Calculated properties

According to HSE06-D3(BJ)//r2SCAN+rVV10, an inhibitor layer of butylphosphonic acid (bound by BuPO3H2 + OH* → PC4H10O3* + H2O) on a-HfO2 with an OH site density of 6.7 sites/nm² (supercell area of 1.19 nm²) (remark: r2SCAN+rVV10 missed its lab check on layers' densities and losses; one patch of a glass that a learned potential made; sensitive to the site; some protons have moved) has a differential adsorption reaction energy per molecule, 0 → 0.8 molecules/nm² (negative = exothermic) of -2.25 eV, a differential adsorption reaction energy per molecule, 0.8 → 1.7 molecules/nm² (negative = exothermic) of -2.17 eV, a differential adsorption reaction energy per molecule, 1.7 → 2.5 molecules/nm² (negative = exothermic) of -2.02 eV, a differential adsorption reaction energy per molecule, 2.5 → 3.3 molecules/nm² (negative = exothermic) of -1.35 eV and a differential adsorption reaction energy per molecule, 3.3 → 4.2 molecules/nm² (negative = exothermic) of -1.06 eV.

According to optB88-vdW//r2SCAN+rVV10, an inhibitor layer of imidazole (bound by imidazole → C3H3N2* + ½ H2) on bare Cu(111) (1.48 nm² cell) (remark: r2SCAN+rVV10 missed its lab check on layers' densities and losses) has a differential adsorption reaction energy per molecule, 0 → 0.7 molecules/nm² (negative = exothermic) of -0.49 eV, a differential adsorption reaction energy per molecule, 0.7 → 1.3 molecules/nm² (negative = exothermic) of -0.44 eV, a differential adsorption reaction energy per molecule, 1.3 → 2 molecules/nm² (negative = exothermic) of -0.48 eV, a differential adsorption reaction energy per molecule, 2 → 2.7 molecules/nm² (negative = exothermic) of -0.33 eV, a differential adsorption reaction energy per molecule, 2.7 → 3.4 molecules/nm² (negative = exothermic) of -0.53 eV and a differential adsorption reaction energy per molecule, 3.4 → 4 molecules/nm² (negative = exothermic) of -0.40 eV.

According to HSE06-D3(BJ)//r2SCAN+rVV10, an inhibitor layer of (dimethylamino)trimethylsilane (bound by SiMe3(NMe2) → SiC4H12N* + CH3*) on adsorbate-free amorphous Al2O3 (supercell area of 1.11 nm²) (remark: r2SCAN+rVV10 missed its lab check on layers' densities and losses; one more molecule would fit; one patch of a glass that a learned potential made) has a differential adsorption reaction energy per molecule, 0 → 0.9 molecules/nm² (negative = exothermic) of -2.73 eV and a differential adsorption reaction energy per molecule, 0.9 → 1.8 molecules/nm² (negative = exothermic) of -0.71 eV.

At the r2SCAN+rVV10 level, an inhibitor layer of pinacolborane (bound by HBpin → BC6H12O2* + ½ H2) on bare (110) face of tungsten (supercell area of 1.48 nm²) (remark: this method missed its lab check on layers' densities and losses; this form may be reached only by further steps) shows a differential adsorption reaction energy per molecule, 0 → 0.7 molecules/nm² (negative = exothermic) of -2.27 eV, a differential adsorption reaction energy per molecule, 0.7 → 1.3 molecules/nm² (negative = exothermic) of -2.36 eV, a differential adsorption reaction energy per molecule, 1.3 → 2 molecules/nm² (negative = exothermic) of -2.13 eV and a differential adsorption reaction energy per molecule, 2 → 2.7 molecules/nm² (negative = exothermic) of -1.11 eV.

According to HSE06-D3(BJ)//r2SCAN+rVV10, an inhibitor layer of (dimethylamino)dimethyl(3,3,3-trifluoropropyl)silane (bound by SiMe2(C2H4CF3)(NMe2) + H* → SiC5H10F3* + C2H7N) on methylated amorphous SiO2 (a model of SiOCH), with 2.8 Si-CH3 and 1.4 OH per nm² (1.45 nm² cell) (remark: r2SCAN+rVV10 missed its lab check on layers' densities and losses; another form might fill its gaps; one patch of a glass that a learned potential made; the slab may have a lower form) has a differential adsorption reaction energy per molecule, 0 → 0.7 molecules/nm² (negative = exothermic) of -1.27 eV and a differential adsorption reaction energy per molecule, 0.7 → 1.4 molecules/nm² (negative = exothermic) of 0.19 eV.

According to r2SCAN+rVV10, an inhibitor layer of FC6H4NH2 (bound by FC6H4NH2 → C6H5NF* + ½ H2) on bare (0001) face of ruthenium (supercell area of 1.57 nm²) (remark: this method missed its lab check on layers' densities and losses) has a differential adsorption reaction energy per molecule, 0 → 0.6 molecules/nm² (negative = exothermic) of -2.64 eV, a differential adsorption reaction energy per molecule, 0.6 → 1.3 molecules/nm² (negative = exothermic) of -2.61 eV, a differential adsorption reaction energy per molecule, 1.3 → 1.9 molecules/nm² (negative = exothermic) of -2.47 eV, a differential adsorption reaction energy per molecule, 1.9 → 2.5 molecules/nm² (negative = exothermic) of -0.95 eV and a differential adsorption reaction energy per molecule, 2.5 → 3.2 molecules/nm² (negative = exothermic) of -0.61 eV.

According to rev-vdW-DF2//r2SCAN+rVV10, an inhibitor layer of bis(dimethylamino)dimethylsilane (bound by SiMe2(NMe2)2 → SiC6H17N2* + ½ H2) on bare (110) face of molybdenum (supercell area of 1.54 nm²) (remark: r2SCAN+rVV10 missed its lab check on layers' densities and losses; the full layer is bonded otherwise than a lone molecule) has a differential adsorption reaction energy per molecule, 1.3 → 2 molecules/nm² (negative = exothermic) of -0.59 eV.